- ErSi on a GaP(110) substrate: r2SCAN with HSE06 band edges (remark: this method failed a lab check: a barrier's change between two contacts on one III–V crystal; this method failed a lab check: a barrier's change between two nitrides or other such compounds on Si or Ge; 4f levels left out) n-type Schottky barrier 0.987 eV, p-type Schottky barrier 1.25 eV
- Pnnm Pd2B(101)/Fm-3m MgO(100), coincidence cell 2: r2SCAN+rVV10 with HSE06 band edges (remark: this method failed a lab check: a barrier's change between two metals on one substrate) n-type Schottky barrier 4.21 eV, p-type Schottky barrier 2.49 eV
- Fm-3m Pt(110) on Fm-3m CdO(100), fit 2: r2SCAN+rVV10 with HSE06 band edges (remark: this method failed a lab check: a barrier's change between two metals on one substrate) n-type Schottky barrier -0.673 eV, p-type Schottky barrier 1.55 eV
- P42/mnm MoO2(001)/Fd-3m Y2Ti2O7(100): r2SCAN+rVV10 with HSE06 band edges (remark: this method failed a lab check: a barrier's change between two metals on one substrate) n-type Schottky barrier 0.431 eV, p-type Schottky barrier 4.07 eV
- 1L ZrSe3 on a Ta2Se electrode: r2SCAN+rVV10 with HSE06 band edges (remark: this method failed a lab check: a barrier's change between two contacts, against spectra) n-type Schottky barrier 0.602 eV, p-type Schottky barrier 0.621 eV
- Mo2C on a BeTe(110) substrate: r2SCAN with HSE06 band edges (remark: this method failed a lab check: a barrier's change between two contacts on one III–V crystal; this method failed a lab check: a barrier's change between two nitrides or other such compounds on Si or Ge) n-type Schottky barrier 1.50 eV, p-type Schottky barrier 0.904 eV
- Rh2Si on a ZnSe(110) substrate: r2SCAN with HSE06 band edges (remark: this method failed a lab check: a barrier's change between two contacts on one III–V crystal; this method failed a lab check: a barrier's change between two nitrides or other such compounds on Si or Ge) n-type Schottky barrier 0.808 eV, p-type Schottky barrier 1.48 eV
- R-3c Ni3C(01-12)/P63/mmc Li3As(0001): r2SCAN+rVV10 with HSE06 band edges (remark: this method failed a lab check: a barrier's change between two metals on one substrate) n-type Schottky barrier 0.238 eV, p-type Schottky barrier 0.844 eV
- Au on ZnS(110): r2SCAN with HSE06 band edges (remark: this method failed a lab check: a barrier's change between two contacts on one III–V crystal; this method failed a lab check: a barrier's change between two nitrides or other such compounds on Si or Ge) n-type Schottky barrier 1.60 eV, p-type Schottky barrier 1.76 eV [lab value: Au on ZnS: Schottky barrier for electrons 2 eV (300 K, n-type)]
- GaN covered by a-Sc2Si2O7: r2SCAN with hybrid band edges (remark: a learned potential made the glass; this method failed a lab check: barrier for electrons) conduction-band offset ΔEc (insulator relative to the semiconductor) 2.73 eV
- P63/mmc Zr(0001)/F-43m AlSb(111)B, coincidence cell 2: r2SCAN+rVV10 with HSE06 band edges (remark: this method failed a lab check: a barrier's change between two metals on one substrate) n-type Schottky barrier 1.20 eV, p-type Schottky barrier 0.356 eV
- Fm-3m Cu(111)/F-43m GaSb(111)B, coincidence cell 3: r2SCAN+rVV10 with HSE06 band edges (remark: this method failed a lab check: a barrier's change between two metals on one substrate) n-type Schottky barrier 0.599 eV, p-type Schottky barrier 0.0153 eV [lab value: Cu on GaSb: Schottky barrier for electrons 0.47 eV (300 K, n-type, highest reported value)]